crystal  space group  system  theory  remark  result
La3Rh9P2  P-3m1  neutral Rh on the P site, 28-atom host supercell, chemical potentials taken from the elemental phases  PBEsol  -  defect formation enthalpy ΔHf 5.25 eV
Mo2SSe2Te  Cm  -  LDA  -  computed Eg^dir 1.163 eV
(1 1 0)-oriented half-Heusler LiMgN surface  -  film 7.0 angstroms in thickness  LDA  -  VBM depth below vacuum 4.35 eV
CsBeCl3  C2/m  Cl-site Se (3-fold site), substitution level 1/18  r²SCAN  -  substitutional energy 2.81 eV
(11-20)-oriented LaRhGa surface  P63/mmc  film 8.7 angstroms in thickness  HSE06  -  computed VBM–CBM gap 0.00 eV
Pd2Si  P31m  Pd-site Sb (4-fold site), substitution level 1/18  HSE06  -  substitutional energy 4.08 eV
Zr6Al2P  P-62m  -  PET-OMat-S (machine-learned potential)  -  ΔHf -0.61 eV/atom
RhNi2Al3  P4/mmm  Ni-site Ag, substitution level 1/8  PBEsol  -  substitutional energy 1.51 eV
MoReS3Se  P2/m  atomically thin sheet, 4 ML  r2SCAN+D3(BJ)  -  N(E) within ~0.2 eV of EF 0.488 states/eV per atom
KCaCl3  Cmcm  Ca-site Bi, substitution level 1/6  r2SCAN+D3(BJ)  -  net spin magnetization integrated over the cell 1 Bohr magnetons; maximum local spin moment 0.409 Bohr magnetons
ScIn2AlN4  P2/m  neutral In-site vacancy (site 1 of 2), 32-site supercell  B1WC  doubtful: the moment doesn't fit the electron count, so bands are partly filled on this k-mesh  computed widest gap in the density of states around EF 1.505 eV; computed E_gap (HOMO-LUMO) 0.000 eV; net spin magnetization integrated over the cell 1.5 Bohr magnetons; maximum local spin moment 0.216 Bohr magnetons
Be2Ge2PAs3  C2  -  GAM  -  directionally averaged hole effective mass (harmonic mean) 0.212 m₀; isotropic shear modulus μ (Hill approximation) 55.50 GPa; VRH Young's modulus 130.1 GPa; νH 0.172; longitudinal sound speed in the polycrystalline material 5.686 km s⁻¹; transverse elastic wave velocity in the polycrystal 3.579 km s⁻¹
RbKSc2As2O  I4mm  -  PBEsol  -  incompressibility 36 GPa
Mg2Sn2PAs3  C2  N substituting for P, 1 in 4  HSE06  doubtful: it includes the strain energy of another functional's geometry  substitutional energy 0.92 eV
(0 1 0)-oriented YGe2NbO6 surface  Amm2  film 12.4 angstroms in thickness  SOGGA  -  VBM depth below vacuum 5.98 eV
KLi2As  Pmmn  -  LDA  -  average volume per atom 21.6 A^3/atom
Zr2AgIn  P4/mmm  -  HSEsol  -  N(E) within ~0.4 eV of EF 0.653 states/eV per atom
CoNi8  I4/mmm  Ni-site Li (next to 1 Co and 11 Ni), substitution level 1/24  PBEsol  -  substitutional energy 0.25 eV
La2AuAl6Ge4  R-3m  (10-11) surface, 11.0 Å film  PBEsol  -  workfunction 3.52 eV
HfZr3Zn8  P3m1  neutral Zn-site vacancy (site 2 of 4), 36-atom host supercell, chemical potentials taken from the elemental phases  r²SCAN  -  defect formation enthalpy ΔHf 2.12 eV
HfTaFe4  F-43m  neutral Ta vacancy, 24-atom cell  optB86b-vdW  doubtful  net spin magnetization integrated over the cell 24.86 Bohr magnetons
Al3PAs2  Imm2  -  PBEsol  -  computed widest gap in the density of states around EF 1.310 eV; computed E_gap (HOMO-LUMO) 1.310 eV
Sr2NiPt3SiGe3  P-4m2  -  HSE06  -  average volume per atom 18.8 A^3/atom
(11-20)-oriented La2ZnPtO6 surface  R-3  film 8.5 angstroms in thickness  HSE06  -  computed Eg^dir 2.219 eV
Ca2LaIn9  P4/mmm  Cd substituting for In (site 4 of 4), 1 in 18  r²SCAN  -  N(E) within ~0.4 eV of EF 0.459 states/eV per atom
SrPtZn  Pnma  -  SevenNet-l3i5 (machine-learned potential)  without LO-TO splitting  maximum zone-center phonon frequency (no LO-TO splitting) 154 cm^-1
ScIrGa2  P21/m  -  WC  doubtful: it includes the strain energy of another functional's geometry  ΔHf -0.74 eV/atom
SrZn11  I41/amd  Zn-site Au (site 1 of 3), substitution level 1/22  N12  -  N(E) within ~0.4 eV of EF 0.214 states/eV per atom
HfSeH2  R3m  neutral H-site vacancy (site 2 of 2), 32-site supercell  BLYP  doubtful  net spin magnetization integrated over the cell 0.334 Bohr magnetons; maximum local spin moment 0.050 Bohr magnetons
(1 0 1)-oriented In2AlTe4 surface  I-42m  film 17.0 angstroms in thickness  HSE06  -  computed VBM–CBM gap 0.00 eV
La3Ir8In  R3m  In-site Sn, substitution level 1/4  MS-B86bl  doubtful: it includes the strain energy of another functional's geometry  substitutional energy 0.11 eV
(1 0 1)-oriented Zr2BiO2 surface  I4/mmm  film 7.1 angstroms in thickness  rMS-RPBEl  -  VBM depth below vacuum 2.38 eV